Computed values

crystal	symmetry	system	expt.	method	result
lanthanum silver sulfide La5AgS8	I-4	-	-	hybrid DFT (HSE06)	calculated minimum direct energy gap 2.81 eV; calculated E_g^SOC 2.43 eV
intermetallic Mg7Ga	P-6m2	-	-	DFT (r2SCAN)	magnetization M 0.00 μ_B/atom
intermetallic Sc2Fe3Al	P63/mmc	(10-10) slab	-	DFT (r2SCAN)	E_vac − E_F 3.61 eV
intermetallic Sc6Rh7Al16	Fm-3m	-	-	isotropic Eliashberg theory in PBEsol	T_c (isotropic Migdal–Eliashberg) 3.5 K
Bi2GeTe4	R-3m	-	density 7.512 g/cm³ (trigonal, calculated from X-ray cell)	r2SCAN+D4	ρ 7.24 g cm⁻³; ΔE vs. competing phases 27 meV/atom
InSbTe3	R3m	-	-	hybrid DFT (HSE06)	calculated band gap 0.30 eV
niobium oxide Nb4O5	I4/m	-	-	DFT (r2SCAN)	formation energy per atom -2.11 eV per atom
4H-SiC	P63mc	-	band gap 3.1 eV (4H, 298 K)	DFT (r2SCAN)	calculated band gap 2.60 eV
zirconium molybdenum carbide Zr2Mo2C3	C2/m	(001) slab	-	DFT (r2SCAN)	E_vac − E_F 4.00 eV
pilsenite (Bi4Te3)	-	(10-17) slab	-	r2SCAN+D4	specific surface energy 0.39 J/m^2
gallium thorium selenide GaTh5Se4	I4/m	-	-	the RPA on the volume (on r2SCAN's orbitals)	V_RPA 26.37 Å3/atom
orthorhombic YFeO3	-	-	-	r2SCAN+U	weak ferromagnetic magnetization μ_0M 9.7 mT
K2CeMnO4	P2/m	-	-	r2SCAN+U	calculated minimum direct energy gap 1.62 eV
intermetallic Ir4ZnAl3	Pmmm	-	-	DFT (r2SCAN)	ρ 14.16 g cm⁻³; ΔE vs. competing phases 7 meV/atom; cohesive energy of the solid 5.98 eV per atom; Fermi-level density of states 0.14 per eV per atom
vanadium platinum carbide V2PtC	P63/mmc	(10-11) slab	-	DFT (r2SCAN)	specific surface energy 2.46 J/m^2
Ti5Si2C3 MAX phase	-	(01-15) slab	-	DFT (r2SCAN)	specific surface energy 2.25 J/m^2